First-principles data

Compound & Case & Method & Remark & Result \\
\hline
an interstitial N2 molecule in amorphous In-Zn oxide (In:Zn = 1:5) & at a site beside a void where it rests at charge 0 as an N2 molecule, with N bonded to Zn at 2.33 Å, Zn at 2.47 Å, and N bonded to Zn at 2.40 Å, Zn at 2.45 Å, Fermi level at the conduction band minimum, against N2 gas & HISS & a learned potential made the glass; not checked against measurements; without dispersion; one site in one model & formation energy (charge 0) 2.51 eV \\
AlH adsorbed on Co(0001) & - & r²SCAN+rVV10//rev-vdW-DF2 & the same calculation in rev-vdW-DF2 missed its lab check & formation energy (against Al(s) and H2(g)) -0.69 eV \\
AlH(Me-amd)/Ir(111) & Me-amd: N,N'-dimethylacetamidinate & rev-vdW-DF2 & this method missed its lab check; a bond is so stretched that an adsorbate may be little more than its pieces & formation energy (against Al(s), CH4(g), NH3(g) and H2(g)) 0.43 eV \\
Ti(CH$_{3}$CH(CH$_{2}$)CH$_{3}$)Br$_{3}$ adsorbed on the Al-terminated Al$_{3}$Ti(110) surface & - & optB88-vdW//rev-vdW-DF2 & the same calculation in rev-vdW-DF2 missed its lab check & formation energy (against Ti(s), HBr(g), CH4(g) and H2(g)) -3.62 eV \\
AlHF on Al-terminated RuAl(100) & - & RPBE//rev-vdW-DF2 & the same calculation in rev-vdW-DF2 missed its lab check & formation energy (against Al(s) and HF(g)) -1.70 eV \\
BBB adsorbed on Si-terminated C54-TiSi2(111) & - & r²SCAN+rVV10//rev-vdW-DF2 & the same calculation in rev-vdW-DF2 missed its lab check; the surface itself rearranges & formation energy (against BH3(g) and H2(g)) -1.96 eV \\
interstitial molecular N$_{2}$ in amorphous gallium zinc oxide (Ga:Zn = 5:1) & adjacent to a void, where the charge 0 state is an N$_{2}$ molecule with no metal bound to either N, Fermi energy at the conduction band edge, relative to gaseous N$_{2}$ & HSE06 hybrid DFT & a learned potential made the glass; not checked against measurements; without dispersion; one site in one model & formation energy (charge 0) 0.88 eV \\
N on O's site in amorphous InGaZnO4 (cooled at 270 K/ps) & mean over sites, Fermi level at the conduction band minimum, against ½N2 and ½O2 & HSE06 hybrid DFT & a learned potential made the glass; not checked against measurements, and a related check on crystals missed & formation energy (charge +1) 5.55 eV; formation energy (charge -1) 3.83 eV \\
CH$_{2}$CHCH on Si-terminated TaSi$_{2}$(10$\bar{1}$2) & - & rev-vdW-DF2 & this method missed its lab check & formation energy (against CH4(g) and H2(g)) 2.38 eV \\
MoO$_{2}$(NH)Br adsorbed on the Mo/N-terminated (001) surface of β-Mo$_{2}$N & - & RPBE//rev-vdW-DF2 & the same calculation in rev-vdW-DF2 missed its lab check; the program warned about an electronic state & formation energy (against Mo(s), HBr(g), NH3(g), H2O(g) and H2(g)) -3.06 eV \\
interstitial H near the Al$_{2}$O$_{3}$/GaN(0001) interface & 2.0 Å into the amorphous Al2O3 from interface 2, the N face, (000-1), of GaN against Al2O3, bonded to 1 O at charge +1, bonded to 2 Al at charge -1, Fermi level at the VBM of GaN, against H2 molecules & HSE06 hybrid DFT & one site in one model; not checked against measurements & formation energy (charge +1) -1.62 eV; formation energy (charge 0) 2.55 eV \\
CH$_{3}$CO adsorbed on the Ru(0001) surface & - & rev-vdW-DF2 & this method missed its lab check & formation energy (against CH4(g), H2O(g) and H2(g)) 1.38 eV \\
O-O dimer formed by self-trapped holes (peroxide, defect charge +2) in an amorphous oxide with cation ratio In:Ga:Zn = 10:1:1 & on atoms within a few Å of an O site at the top of the valence band, originally bonded to Zn at 2.08 Å, In at 2.10 Å, In at 2.11 Å, In at 2.21 Å, Fermi level at the conduction band minimum, against the perfect film & HSE06 (relaxed in HSE06) & a learned potential made the glass; not checked against measurements, and a related check on crystals missed; one site in one model & formation energy (charge +2) 2.68 eV \\
Ti(C2H4)(CH3)Cl2 adsorbed on Al-terminated γ-TiAl(110) & - & rev-vdW-DF2 & this method missed its lab check & formation energy (against Ti(s), CH4(g), HCl(g) and H2(g)) -1.93 eV \\
O vacancy near the interface of amorphous HfO$_{2}$ on monolayer WS$_{2}$ & HfO$_{2}$ (amorphous), 6.1 Å in from interface 1, site with hafnium coordination 3, μ$_{e}$ at the valence band top of WS$_{2}$ (monolayer), energy referred to O$_{2}$ molecules & HSE06+D3(BJ) & one site in one model; not checked against measurements & formation energy (charge +1) 3.88 eV; formation energy (charge 0) 6.61 eV \\
interstitial O in amorphous In-Ga-Zn oxide (In:Ga:Zn = 2:1:2) & at a site where it rests at charge 0 as a peroxide ion, with O bonded to Zn at 2.00 Å, In at 2.14 Å, and O bonded to Zn at 1.93 Å, In at 2.27 Å, Fermi level at the conduction band minimum, against ½O2 & DD-PBE0 & a learned potential made the glass; not checked against measurements, and a related check on crystals missed; one site in one model & formation energy (charge 0) 0.63 eV; formation energy (charge -2) -0.80 eV \\
COOH adsorbed on the Rh(211) surface & - & optB88-vdW//rev-vdW-DF2 & the same calculation in rev-vdW-DF2 missed its lab check & formation energy (against H2O(g), CH4(g) and H2(g)) 0.89 eV \\
SiH$_{2}$OCH(CH$_{2}$N(CH$_{3}$)$_{2}$)(CH$_{3}$) adsorbed on the Si-terminated (111) surface of NiSi$_{2}$ & - & RPBE//rev-vdW-DF2 & the same calculation in rev-vdW-DF2 missed its lab check & formation energy (against CH4(g), NH3(g), H2O(g), SiH4(g) and H2(g)) 5.22 eV \\
interstitial O in a non-crystalline In-Ga-Zn mixed oxide (In:Ga:Zn = 4:2:3 by moles of metal) & at a site where it rests at charge 0 as a peroxide ion, with O bonded to In at 2.12 Å, In at 2.20 Å, In at 2.55 Å, and O bonded to Zn at 1.94 Å, In at 2.18 Å, Ga at 2.23 Å, Fermi level at the conduction band minimum, against ½O2 & DD-PBE0 & a learned potential made the glass; not checked against measurements, and a related check on crystals missed; a single hole may be bound too weakly; one site in one model; includes a lasting rearrangement of the glass & formation energy (charge -1) 0.11 eV \\
V_O near the a-HfO$_{2}$/a-In$_{3}$GaZn$_{2}$O$_{8}$ interface & interface 2, depth 5.5 Å into a-In$_{3}$GaZn$_{2}$O$_{8}$, CN(Ga) = 1, CN(In) = 1, CN(Zn) = 1, Fermi energy at the a-In$_{3}$GaZn$_{2}$O$_{8}$ VBM, molecular O$_{2}$ as reference & r2SCAN meta-GGA & one site in one model; a nearby site is lower; a lower state of another sort isn't counted; not converged with the cell's size; a lower structure may be missing; not checked against measurements & formation energy (charge +2) 0.33 eV \\
OSiO adsorbed on the Mo(110) surface & - & optB88-vdW//rev-vdW-DF2 & the same calculation in rev-vdW-DF2 missed its lab check & formation energy (against H2O(g), SiH4(g) and H2(g)) -3.43 eV \\
Ti(CH3CH(CH3)O)(CH3C(CH3)O) adsorbed on N/Ti-terminated TiN(100) & - & optB88-vdW//rev-vdW-DF2 & the same calculation in rev-vdW-DF2 missed its lab check & formation energy (against Ti(s), CH4(g), H2O(g) and H2(g)) 1.16 eV \\
V_O near the a-Al$_{2}$O$_{3}$/a-In$_{3}$GaZn$_{2}$O$_{8}$ interface & interface 1, depth 6.8 Å into a-In$_{3}$GaZn$_{2}$O$_{8}$, CN(Ga) = 1, CN(In) = 1, CN(Zn) = 2, Fermi energy at the a-In$_{3}$GaZn$_{2}$O$_{8}$ VBM, molecular O$_{2}$ as reference & r2SCAN meta-GGA & one site in one model; includes a wider rearrangement of the stack; not converged with the cell's size; an unsure charge correction; a lower structure may be missing; not checked against measurements & formation energy (charge +2) 0.53 eV \\
N on O's site in amorphous Ga2O3 & at an O site originally bonded to Ga at 1.82 Å, Ga at 1.91 Å, Ga at 1.95 Å, Fermi level at the conduction band minimum, against ½N2 and ½O2 & HSE06 hybrid DFT & a learned potential made the glass; not checked against measurements, and a related check on crystals missed; one site in one model & formation energy (charge +1) 6.49 eV; formation energy (charge -1) 3.70 eV \\